Simulation summary

Task: estimate the r2SCANh, of the electrons alone, at long wavelengths result for TiSnO3 (space group R3m).
Answer: Δn 0.270 and refractive index (RI) 2.518

Task: estimate the r2SCAN, of the electrons alone, at long wavelengths result for Si2C5 (space group Pna21).
Answer: Δn 0.741 and refractive index (RI) 3.647